First-principles data

amorphous SiO₂ with 4.1×10¹⁴ OH/cm², reaction BuPO3H2 → O2P(OH)Bu* + H* (by O-H scission, opening one of the surface's Si-O bonds; BuPO3H2 = butylphosphonic acid), cell footprint 1.45 nm², gas pressure set to 10 Pa by transition-state theory on r2SCAN+rVV10 (remark: this method missed its lab check on sticking probabilities; an unconfirmed saddle; one patch of a glass that a learned potential made; the product can fall back, so it assumes a further step that takes 1 s; the slab has a lower form; with estimated vibrations) -> log10 of the site-normalised net rate (s⁻¹) at 150 °C, parallel reactions not considered -2.5, log10 of the site-normalised net rate (s⁻¹) at 250 °C, parallel reactions not considered -3.7, log10 of the site-normalised net rate (s⁻¹) at 350 °C, parallel reactions not considered -5.8, log10 of the site-normalised net rate (s⁻¹) at 450 °C, parallel reactions not considered -7.4
bare (100) face of TiN, reaction Mo(NtBu)2(NMe2)2 → Mo(NtBu)2(NMe2)* + NMe2* (Mo(NtBu)2(NMe2)2 = bis(tert-butylimido)bis(dimethylamido)molybdenum) at a full inhibitor layer of acetylacetone (enol) (bound by Hacac → C5H7O2* + ½ H2; 3.4 per nm²), less one molecule per cell,, cell footprint 1.78 nm², gas pressure set to 10 Pa by transition-state theory on optB88-vdW//r2SCAN+rVV10 (remark: not checked against measurements; a product has no bond to the surface, and might desorb; an unconfirmed saddle; with estimated vibrations) -> log10 of the site-normalised net rate (s⁻¹) at 150 °C, parallel reactions not considered -24.5, log10 of the site-normalised net rate (s⁻¹) at 250 °C, parallel reactions not considered -21.2, log10 of the site-normalised net rate (s⁻¹) at 350 °C, parallel reactions not considered -19.0
clean copper (111) surface, reaction HfCp(OMe)3 → C8H13HfO3* + H* (by C-H scission; HfCp(OMe)3 = (cyclopentadienyl)trimethoxohafnium), cell footprint 0.88 nm², gas pressure set to 10 Pa by transition-state theory on r2SCAN+rVV10 (remark: this method missed its lab check on sticking probabilities; assumes that the H is carried off; crowded by its periodic images; with estimated vibrations) -> log10 of the site-normalised net rate (s⁻¹) at 150 °C, parallel reactions not considered -1.9, log10 of the site-normalised net rate (s⁻¹) at 250 °C, parallel reactions not considered -2.3, log10 of the site-normalised net rate (s⁻¹) at 350 °C, parallel reactions not considered -2.5, log10 of the site-normalised net rate (s⁻¹) at 450 °C, parallel reactions not considered -2.7
clean tungsten (110) surface, reaction [CH3O3S]* + Hf(NMe2)4 → NMe2* + [CH3O3S]Hf(NMe2)3* (Hf(NMe2)4 = tetrakis(dimethylamido)hafnium) at a full inhibitor layer of methanesulfonic acid (bound by MeSO3H → CH3SO3* + ½ H2; 6.1 per nm²), less one molecule per cell,, cell footprint 1.48 nm², gas pressure set to 10 Pa by transition-state theory on rev-vdW-DF2//r2SCAN+rVV10 (remark: not checked against measurements; a lower path may exist; an unconfirmed saddle; its electronic state is in doubt; the product can fall back, so it assumes a further step that takes 1 s; with estimated vibrations) -> log10 of the site-normalised net rate (s⁻¹) at 150 °C, parallel reactions not considered -30.6, log10 of the site-normalised net rate (s⁻¹) at 250 °C, parallel reactions not considered -28.6, log10 of the site-normalised net rate (s⁻¹) at 350 °C, parallel reactions not considered -27.1
amorphous WO₃ slab with a surface OH density of 4.1 per nm², modeling the native oxide on tungsten, reaction O-H* + HfI4 → O-HfI3* + HI, cell footprint 1.46 nm², gas pressure set to 10 Pa by transition-state theory on optB88-vdW//r2SCAN+rVV10 (remark: r2SCAN+rVV10 missed its lab check on sticking probabilities; one patch of a glass that a learned potential made) -> log10 of the site-normalised net rate (s⁻¹) at 150 °C, parallel reactions not considered 4.0, log10 of the site-normalised net rate (s⁻¹) at 250 °C, parallel reactions not considered 3.9, log10 of the site-normalised net rate (s⁻¹) at 350 °C, parallel reactions not considered 3.8, log10 of the site-normalised net rate (s⁻¹) at 450 °C, parallel reactions not considered 3.5
amorphous Si₃N₄ film surface with NH₂ and NH site densities of 4.3 and 4.3 nm⁻², respectively, reaction N-H* + MoCl5 → N-MoCl4* + HCl at a full inhibitor layer of butylamine (bound by BuNH2 → C4H11N*; 1.7 per nm²), cell footprint 1.16 nm², gas pressure set to 10 Pa by transition-state theory on r2SCAN+rVV10 (remark: not checked against measurements; an unconfirmed saddle; its edge-sharing tetrahedra may be unusually reactive; one patch of a glass that a learned potential made; the separated products may be too high; the slab has a lower form; with estimated vibrations) -> log10 of the site-normalised net rate (s⁻¹) at 250 °C, parallel reactions not considered 4.1, log10 of the site-normalised net rate (s⁻¹) at 400 °C, parallel reactions not considered 4.1, log10 of the site-normalised net rate (s⁻¹) at 550 °C, parallel reactions not considered 4.0
amorphous HfO₂ with 6.7×10¹⁴ OH/cm², reaction Ru(tmm)(CO)3 → Ru(tmm)(CO)2* + CO (Ru(tmm)(CO)3 = tricarbonyl(trimethylenemethane)ruthenium) at a full inhibitor layer of butylphosphonic acid (bound by BuPO3H2 + OH* → PC4H10O3* + H2O; 3.3 per nm²), cell footprint 1.19 nm², gas pressure set to 10 Pa by transition-state theory on HSE06-D3(BJ)//r2SCAN+rVV10 (remark: not checked against measurements; a higher saddle may lie on the way; an unconfirmed saddle; an upper limit; assumes that the by-product leaves freely; one patch of a glass that a learned potential made; the final products' energy is unknown; with estimated vibrations) -> log10 of the site-normalised net rate (s⁻¹) at 150 °C, parallel reactions not considered -34.4, log10 of the site-normalised net rate (s⁻¹) at 250 °C, parallel reactions not considered -27.9, log10 of the site-normalised net rate (s⁻¹) at 350 °C, parallel reactions not considered -23.5
AlN(0001) with 0.75 ML NH₂ + 0.25 ML NH₃ on the surface Al atoms, reaction N-H* + MoO2Cl2 → N-MoOCl2(OH)*, cell footprint 1.00 nm², gas pressure set to 10 Pa by transition-state theory on rev-vdW-DF2//r2SCAN+rVV10 (remark: this method missed its lab check on sticking probabilities; a higher saddle may lie on the way; includes a surface proton's move; other bonds change too; the polar slab has an unscreened field; the product can fall back, so it assumes a further step that takes 1 s; with estimated vibrations) -> log10 of the site-normalised net rate (s⁻¹) at 150 °C, parallel reactions not considered -5.6, log10 of the site-normalised net rate (s⁻¹) at 250 °C, parallel reactions not considered -7.4, log10 of the site-normalised net rate (s⁻¹) at 350 °C, parallel reactions not considered -8.6, log10 of the site-normalised net rate (s⁻¹) at 450 °C, parallel reactions not considered -9.5
clean (001) surface of C54-type TiSi₂, reaction HfCp(NMe2)3 → Hf(C5H5)(NMe2)2* + NMe2* (HfCp(NMe2)3 = (cyclopentadienyl)tris(dimethylamido)hafnium), cell footprint 1.57 nm², gas pressure set to 10 Pa by transition-state theory on r2SCAN+rVV10 (remark: this method missed its lab check on sticking probabilities; a higher saddle may lie on the way; other bonds change too; the adsorbed molecule has a nearly broken bond; the product can fall back, so it assumes a further step that takes 1 s; the slab has a lower form) -> log10 of the site-normalised net rate (s⁻¹) at 150 °C, parallel reactions not considered 3.2, log10 of the site-normalised net rate (s⁻¹) at 250 °C, parallel reactions not considered 2.4, log10 of the site-normalised net rate (s⁻¹) at 350 °C, parallel reactions not considered 1.7, log10 of the site-normalised net rate (s⁻¹) at 450 °C, parallel reactions not considered -0.7
amorphous Al₂O₃ with 7.2×10¹⁴ OH/cm², reaction O-H* + MoO2Cl2 → O-MoO2Cl* + HCl at a full inhibitor layer of 1,2,4-triazole (bound by triazole + OH* → C2H2N3* + H2O; 2.7 per nm²), cell footprint 1.11 nm², gas pressure set to 10 Pa by transition-state theory on HSE06-D3(BJ)//r2SCAN+rVV10 (remark: not checked against measurements; from a constrained structure, not a true saddle; one patch of a glass that a learned potential made; the slab has a lower form; with estimated vibrations) -> log10 of the site-normalised net rate (s⁻¹) at 250 °C, parallel reactions not considered 2.1, log10 of the site-normalised net rate (s⁻¹) at 400 °C, parallel reactions not considered 1.6, log10 of the site-normalised net rate (s⁻¹) at 550 °C, parallel reactions not considered 1.3
clean molybdenum (110) surface, reaction MoCl5 → MoCl4* + Cl* at a full inhibitor layer of benzenethiol (bound by PhSH → C6H5* + S* + ½ H2; 2.0 per nm²), less one molecule per cell,, cell footprint 1.54 nm², gas pressure set to 10 Pa by transition-state theory on r2SCAN+rVV10 (remark: not checked against measurements; from a constrained structure, not a true saddle; other bonds change too; the product can fall back, so it assumes a further step that takes 1 s; with estimated vibrations) -> log10 of the site-normalised net rate (s⁻¹) at 250 °C, parallel reactions not considered 3.2, log10 of the site-normalised net rate (s⁻¹) at 400 °C, parallel reactions not considered 2.6, log10 of the site-normalised net rate (s⁻¹) at 550 °C, parallel reactions not considered 2.1
clean ruthenium (0001) surface, reaction [C4H7O]* + Hf(NEtMe)4 → NEtMe* + [C4H7O]Hf(NEtMe)3* (Hf(NEtMe)4 = tetrakis(ethylmethylamido)hafnium) at a full inhibitor layer of butanal (bound by butanal → C4H7O* + ½ H2; 3.8 per nm²), cell footprint 1.57 nm², gas pressure set to 10 Pa by transition-state theory on r2SCAN+rVV10 (remark: not checked against measurements; a product has no bond to the surface, and might desorb; from a constrained structure, not a true saddle; the product can fall back, so it assumes a further step that takes 1 s; with estimated vibrations) -> log10 of the site-normalised net rate (s⁻¹) at 150 °C, parallel reactions not considered -19.8, log10 of the site-normalised net rate (s⁻¹) at 250 °C, parallel reactions not considered -19.7, log10 of the site-normalised net rate (s⁻¹) at 350 °C, parallel reactions not considered -19.7
hydroxylated monoclinic ZrO2(-111), with 4.5 bridging OH per nm², reaction C3H9OSi* + H2 → C3H10OSi + H* at a full inhibitor layer of (dimethylamino)trimethylsilane (bound by SiMe3(NMe2) + H* → SiC3H9* + C2H7N; 3.0 per nm²), 1.33 nm² cell, gas at 10 Pa by transition-state theory on ωB97M-V//r2SCAN+rVV10 (remark: r2SCAN+rVV10 missed its lab check on layers' densities and losses; a higher saddle may lie on the way; a lower path may exist) -> log10 of the site-normalised net rate (s⁻¹) at 150 °C, parallel reactions not considered -17.0, log10 of the site-normalised net rate (s⁻¹) at 250 °C, parallel reactions not considered -12.1, log10 of the site-normalised net rate (s⁻¹) at 350 °C, parallel reactions not considered -8.9, log10 of the site-normalised net rate (s⁻¹) at 450 °C, parallel reactions not considered -6.6
Cu₂O(100) surface bearing 5.6 bridging OH groups per nm², representing the native oxide of copper, reaction [C2H3O2]* + Ru(EtCp)2 → EtCp* + [C2H3O2]Ru(EtCp)* (Ru(EtCp)2 = bis(ethylcyclopentadienyl)ruthenium) at a full inhibitor layer of acetic acid (bound by AcOH + OH* → C2H3O2* + H2O; 5.6 per nm²), cell footprint 1.43 nm², gas pressure set to 10 Pa by transition-state theory on HSE06-D3(BJ)//r2SCAN+rVV10 (remark: not checked against measurements; a higher saddle may lie on the way; a surface atom is drawn up, over an unknown barrier; no saddle was found; the product can fall back, so it assumes a further step that takes 1 s; the products lie above the transition state; with estimated vibrations) -> log10 of the site-normalised net rate (s⁻¹) at 150 °C, parallel reactions not considered -60.1, log10 of the site-normalised net rate (s⁻¹) at 250 °C, parallel reactions not considered -51.2, log10 of the site-normalised net rate (s⁻¹) at 350 °C, parallel reactions not considered -45.2
amorphous TiO₂ with 4.1×10¹⁴ OH/cm², reaction O-H* + Ru(tmm)(CO)3 → O-Ru(CO)3(tmm·H)* (Ru(tmm)(CO)3 = tricarbonyl(trimethylenemethane)ruthenium) at a full inhibitor layer of acetic acid (bound by AcOH + OH* → C2H3O2* + H2O; 4.1 per nm²), less one molecule per cell,, cell footprint 1.46 nm², gas pressure set to 10 Pa by transition-state theory on rev-vdW-DF2//r2SCAN+rVV10 (remark: not checked against measurements; one patch of a glass that a learned potential made; the product can fall back, so it assumes a further step that takes 1 s; with estimated vibrations) -> log10 of the site-normalised net rate (s⁻¹) at 150 °C, parallel reactions not considered -5.9, log10 of the site-normalised net rate (s⁻¹) at 250 °C, parallel reactions not considered -6.8, log10 of the site-normalised net rate (s⁻¹) at 350 °C, parallel reactions not considered -7.9